Calculated properties

crystal & symmetry & system & theory & remark & result \\
\hline
NiPt$_2$Pd$_3$Ge$_3$ & #6 & - & MACE-MPA-0 (machine-learned potential) & - & G$_{VRH}$ 37.93 GPa; Hill-averaged Young's modulus 105.6 GPa; VRH Poisson's ratio 0.392; longitudinal sound speed in the polycrystalline material 4.200 km/s; aggregate shear-wave velocity V$_S$ 1.770 km/s; Debye temperature (elastic) 241.5 K \\
HgCd$_2$F$_6$ & #71 & - & SevenNet-l3i5 (machine-learned potential) & - & G$_{VRH}$ 22.45 GPa; Hill-averaged Young's modulus 62.30 GPa \\
ZnHgSeTe & #160 & - & DFT-PBEsol & - & G$_{VRH}$ 16.97 GPa; Hill-averaged Young's modulus 45.58 GPa; elastic constant C$_{11}$ 70.80 GPa; elastic constant C$_{12}$ 34.46 GPa; elastic constant C$_{13}$ 34.65 GPa; elastic constant C$_{33}$ 88.74 GPa \\
NiPt$_2$Co & #65 & - & EAM (force field) & - & G$_{VRH}$ 61.04 GPa; Hill-averaged Young's modulus 167.9 GPa; VRH Poisson's ratio 0.375; longitudinal sound speed in the polycrystalline material 4.297 km/s; aggregate shear-wave velocity V$_S$ 1.922 km/s; Debye temperature (elastic) 276.3 K \\
trilithium arsenide & #194 & - & DFT-PBE & - & G$_{VRH}$ 32.20 GPa; Hill-averaged Young's modulus 74.07 GPa; elastic constant C$_{11}$ 93.08 GPa; elastic constant C$_{12}$ 17.46 GPa; elastic constant C$_{13}$ 3.77 GPa \\
Mg3Zn4O7 & R3m & R3m order with 29% unlike pairs & rigid-ion Morse (force field) & - & G$_{VRH}$ 34.29 GPa; Hill-averaged Young's modulus 94.98 GPa; elastic constant C$_{11}$ 206.2 GPa; elastic constant C$_{12}$ 112.0 GPa; elastic constant C$_{13}$ 94.78 GPa; elastic constant C$_{33}$ 223.1 GPa \\
double perovskite cesium sodium indium chloride & - & - & DFT-r2SCAN & - & G$_{VRH}$ 13.63 GPa; Hill-averaged Young's modulus 34.26 GPa; elastic constant C$_{11}$ 45.52 GPa; elastic constant C$_{12}$ 12.42 GPa; elastic constant C$_{44}$ 11.97 GPa \\
PbAg$_4$SrO$_4$ & #5 & - & MACE-MPA-0 (machine-learned potential) & - & G$_{VRH}$ 11.13 GPa; Hill-averaged Young's modulus 30.21 GPa; VRH Poisson's ratio 0.357; longitudinal sound speed in the polycrystalline material 2.689 km/s; aggregate shear-wave velocity V$_S$ 1.269 km/s; Debye temperature (elastic) 159.4 K \\
NbV$_2$RuO$_8$ & #8 & - & PET-OMat-S (machine-learned potential) & - & G$_{VRH}$ 53.34 GPa; Hill-averaged Young's modulus 143.4 GPa \\
CrLi$_2$Te$_2$ & #115 & - & PET-OMat-S (machine-learned potential) & - & G$_{VRH}$ 6.68 GPa; Hill-averaged Young's modulus 18.21 GPa; elastic constant C$_{11}$ 37.10 GPa; elastic constant C$_{12}$ 12.42 GPa; elastic constant C$_{13}$ 17.06 GPa; elastic constant C$_{33}$ 31.76 GPa \\
ordered Sn$_{0.5}$Ge$_{0.5}$C$_2$ & #156 & - & PET-MAD-S 1.6 (machine-learned potential) & doubtful: the cell is unstable against strain in DFT & G$_{VRH}$ 85.75 GPa; Hill-averaged Young's modulus 220.8 GPa; elastic constant C$_{11}$ 250.7 GPa; elastic constant C$_{12}$ 143.7 GPa; elastic constant C$_{13}$ 78.13 GPa; elastic constant C$_{33}$ 484.8 GPa \\
Mn$_2$BeS$_2$Se & #156 & - & MACE-MPA-0 (machine-learned potential) & not the ground state & G$_{VRH}$ 13.34 GPa; Hill-averaged Young's modulus 35.78 GPa; elastic constant C$_{11}$ 44.31 GPa; elastic constant C$_{12}$ 19.48 GPa; elastic constant C$_{13}$ 34.70 GPa; elastic constant C$_{33}$ 122.0 GPa \\